tetragonal EuIr₄B₄ (P4₂/n)
functional: r2SCAN
average Bader volume of Eu: 17.3 Å3
average Bader volume of Ir: 17.5 Å3
average Bader volume of B: 7.2 Å3

monoclinic CrV₂Te₄ (C2/m)
functional: r2SCAN
average Bader volume of Cr: 13.0 Å3
average Bader volume of V: 12.3 Å3
average Bader volume of Te: 33.7 Å3

monoclinic Sc₃RuGa₃ (C2/m)
functional: r2SCAN
average Bader volume of Sc: 12.2 Å3
average Bader volume of Ru: 23.9 Å3
average Bader volume of Ga: 23.4 Å3

Tl3Mn2USe6 (C2/m)
functional: r2SCAN+rVV10
average Bader volume of Tl: 29.0 Å3
average Bader volume of Mn: 12.7 Å3
average Bader volume of U: 19.6 Å3
average Bader volume of Se: 29.7 Å3

Bi2HfS5 (Cmcm)
functional: r2SCAN+rVV10
average Bader volume of Bi: 22.3 Å3
average Bader volume of Hf: 13.0 Å3
average Bader volume of S: 31.5 Å3

monoclinic BaVAs₂O₈ (P2₁/c)
functional: r2SCAN+U
average Bader volume of Ba: 25.1 Å3
average Bader volume of V: 7.9 Å3
average Bader volume of As: 7.6 Å3
average Bader volume of O: 15.3 Å3

WMo8 (I4/mmm)
functional: r2SCAN
average Bader volume of W: 16.8 Å3
average Bader volume of Mo: 15.5 Å3

monoclinic Ba₂SrLaO₄ (P2/m)
functional: r2SCAN
average Bader volume of Ba: 25.3 Å3
average Bader volume of Sr: 17.2 Å3
average Bader volume of La: 19.9 Å3
average Bader volume of O: 16.0 Å3

Ca4HfTa3N8 (R-3m)
functional: r2SCAN
average Bader volume of Ca: 11.2 Å3
average Bader volume of Hf: 10.7 Å3
average Bader volume of Ta: 10.8 Å3
average Bader volume of N: 13.4 Å3

monoclinic Ca₂Cu₂Ga (C2/c)
functional: r2SCAN
average Bader volume of Ca: 14.8 Å3
average Bader volume of Cu: 22.6 Å3
average Bader volume of Ga: 27.4 Å3

rhombohedral Sc₂Pt₂Zn₁₅ (R-3m)
functional: r2SCAN
average Bader volume of Sc: 12.6 Å3
average Bader volume of Pt: 21.1 Å3
average Bader volume of Zn: 14.5 Å3

trigonal ScHfSnC (P-3m1)
functional: r2SCAN
average Bader volume of Sc: 10.8 Å3
average Bader volume of Hf: 13.8 Å3
average Bader volume of Sn: 30.1 Å3
average Bader volume of C: 16.2 Å3

C5H7N5O6 (P-1)
functional: r2SCAN+rVV10
average Bader volume of C: 6.2 Å3
average Bader volume of H: 2.2 Å3
average Bader volume of O: 15.8 Å3
average Bader volume of N: 11.8 Å3

CsCaTiF6 (C2/m)
functional: r2SCAN+U
average Bader volume of Cs: 41.6 Å3
average Bader volume of Ca: 11.7 Å3
average Bader volume of Ti: 7.9 Å3
average Bader volume of F: 17.1 Å3

C5H10ClN3 (P212121)
functional: r2SCAN+rVV10
average Bader volume of C: 9.8 Å3
average Bader volume of H: 5.1 Å3
average Bader volume of N: 12.7 Å3
average Bader volume of Cl: 34.6 Å3

trigonal SrHfWO₆ (P-31c)
functional: r2SCAN
average Bader volume of Sr: 17.8 Å3
average Bader volume of Hf: 10.1 Å3
average Bader volume of W: 8.6 Å3
average Bader volume of O: 15.7 Å3

SrPd4CuSn2 (R-3m)
functional: r2SCAN
average Bader volume of Sr: 19.9 Å3
average Bader volume of Pd: 21.1 Å3
average Bader volume of Cu: 11.6 Å3
average Bader volume of Sn: 20.3 Å3

monoclinic SrMgIn (C2/m)
functional: r2SCAN
average Bader volume of Sr: 23.0 Å3
average Bader volume of Mg: 19.4 Å3
average Bader volume of In: 50.4 Å3

triclinic C₂₆H₃₀Cl₂F₂N₄O₂Pd (P-1)
functional: r2SCAN+rVV10
average Bader volume of N: 12.0 Å3
average Bader volume of H: 6.2 Å3
average Bader volume of Pd: 17.9 Å3
average Bader volume of C: 8.9 Å3
average Bader volume of O: 17.3 Å3
average Bader volume of Cl: 32.3 Å3

KZnSeF (P63mc)
functional: r2SCAN
average Bader volume of K: 20.4 Å3
average Bader volume of Zn: 14.5 Å3
average Bader volume of Se: 35.8 Å3
average Bader volume of F: 17.4 Å3

YMg2Ag2Sn2 (R-3m)
functional: r2SCAN
average Bader volume of Y: 18.1 Å3
average Bader volume of Mg: 6.6 Å3
average Bader volume of Ag: 26.7 Å3
average Bader volume of Sn: 34.6 Å3

hexagonal Zr₅BSb₃ (P6₃/mcm)
functional: r2SCAN
average Bader volume of Zr: 15.6 Å3
average Bader volume of B: 15.5 Å3
average Bader volume of Sb: 29.1 Å3

triclinic Pd₂Ag₉Au (P-1)
functional: r2SCAN
average Bader volume of Pd: 17.0 Å3
average Bader volume of Ag: 16.5 Å3
average Bader volume of Au: 19.2 Å3

trigonal Th₂PuSe₃ (P-3m1)
functional: r2SCAN+rVV10
average Bader volume of Th: 24.1 Å3
average Bader volume of Pu: 22.1 Å3
average Bader volume of Se: 28.1 Å3